Within r²SCAN, an extra Ge atom in PSG with P:Si = 1:8 (charge state +3, averaged over the lowest-energy site in each cell) (remark: the glass is a bond-switching model) is found to have a Bader charge of Ge of 1.95 e and a net spin moment of 1 μB.
Within r²SCAN, a Ga atom (bonded to 4 O; 3.57 Å from the defect) at an O vacancy holding one H (charge -1; as H on metal; the missing O was bonded to 1 In, 1 Ga and 1 Zn; nearest metals Ga at 1.5 Å, In at 1.8 Å, Zn at 2.3 Å, In at 3.4 Å and Ga at 3.6 Å) in a-In–Ga–Zn–O with cation ratio In:Ga:Zn = 1:4:1 (remark: such values missed their lab check; a learned potential made the glass; metals trap two of the electrons, and in HSE06 such forms are almost never as stable as charge +1) is found to have a quadrupole coupling C_Q of ⁷¹Ga of 14.9 MHz and a field-gradient asymmetry η of 0.29.
Within RPBE//r2SCAN+rVV10, the reaction HI(g) → I(surface) + 1/2 H2(g) on originally adsorbate-free Si(100) with buckled dimer rows in p(2×2) order, with 1.7 I nm⁻² added by adsorption (periodic surface cell, 1.18 nm² in area) (remark: r2SCAN+rVV10 missed its lab check on metals) is found to have a mean reaction energy (from zero up to this coverage) of -1.51 eV.
dissociation of adsorbed cyclo[CH(SiI)CHCHCHCH] into cyclo[CH(Si)CHCHCHCH]* and I* on Co/Si-terminated CoSi<sub>2</sub>(110) was studied in r2SCAN+rVV10//rev-vdW-DF2 (remark: not checked against measurements), where its reaction energy (each species adsorbed separately) equals -0.30 eV.
Within PBEsol ΔSCF on r2SCAN+rVV10 geometries, a surface Cu atom (bonded to 9 Cu, and to Si of the adsorbate; level with the adsorbate-free surface's top heavy atom) beside intact adsorbed SiCl3 on adsorbate-free Cu(111) (θ = 1.14 nm⁻²) (remark: its lab check passed, but had no case like this) is found to have a core-level Cu 2p3/2 binding energy (from the Fermi level, calibrated to one measured line) of 933.22 eV and a core-level Cu 2p3/2 binding-energy shift (relative to the substrate's own line) of 0.41 eV.
An Ag<sub>i</sub> center in wurtzite GaN (q = +2, S = 1/2, approximate Cs symmetry) was studied in r2SCAN on HSE06 geometries, where its net spin on all the Ag atoms equals 0.12 electrons, its net spin on all the Ga atoms equals -0.01 electrons and its net spin on all the N atoms equals 0.89 electrons.
Within HSE06 on r2SCAN geometries, a Zn atom (bonded to 4 O; 3.94 Å from the defect) at interstitial H (charge -1; as a hydroxyl; nearest metals Zn at 2.3 Å, Ga at 2.4 Å, Ga at 2.5 Å, Zn at 2.6 Å and Ga at 3.3 Å) in Ga-Zn-O in the amorphous phase (Ga:Zn at. ratio 2:1) (remark: such values missed their lab check; a learned potential made the glass; it may ionize in a larger cell; metals trap two of the electrons; the sign means little, as η is near 1) is found to have a quadrupole coupling C_Q of ⁶⁷Zn of -8.3 MHz.
Within binary-encounter-Bethe (BEB) theory on G0W0 levels//ωB97X-D3(BJ), gaseous B(vinyl)Cl2 (name: dichloro(vinyl)borane) (remark: not checked against measurements) is found to have an electron energy at the peak of the ionization cross section of 70 eV.